DFT results

r2SCAN gives Fe2 Rb3 S4 in P2$_{1}$/m a V/N of 28.1 Å³ per atom.